Simulation summary

clean Si-Co-Si trilayer-terminated CoSi2(111), surface Si atom (bonded to 3 Co, and to N of the adsorbate; 0.2 Å above the adsorbate-free surface's top heavy atom) beside intact adsorbed Co(CO)3(NO), coverage 0.91 per nm²
functional: r2SCAN+rVV10
remark: at best metastable, as a reacted form is lower
d_min(Si–Co): 2.22 angstrom
largest bonded Si–Co distance: 2.38 angstrom
length of the Si-N bond to the adsorbed species: 1.87 angstrom